Calculated properties

According to HSE06+D3(BJ), InAlSb2 (space group P-4m2) has a theoretical band-gap energy of 1.51 eV.
According to r²SCAN, trigonal CrNbTiN₃ (space group P3m1) has a theoretical band-gap energy of 0.00 eV.
At the PBEsol level, cubic SnZnN₂ (space group F4̄3m) shows a theoretical band-gap energy of 0.00 eV.
At the PBEsol level, BiSbO4 (space group Cmmm) shows a theoretical band-gap energy of 0.85 eV.
According to r2SCAN+rVV10, tetragonal ordered Si₀.₅Ge₀.₅ (space group I4̄m2) has a theoretical band-gap energy of 0.00 eV. When Si0.5Ge0.5 (alloy, amorphous) is measured, the optical gap is 1.43 eV (film, hydrogenated a-Si,Ge:H, about 50 at.% Ge, magnetron sputtered, Tauc plot).
At the LDA level, monoclinic MnMg₂Se₃ (space group C2/m) shows a theoretical band-gap energy of 0.74 eV.
According to HSE06@PBE, Zn2SSe (space group P3m1) (-1.5% biaxial strain in the (0001) plane) has a theoretical band-gap energy of 2.40 eV.
According to HSE06@PBE, cubic SnF₂ (space group Fm3̄m) has a theoretical band-gap energy of 4.47 eV.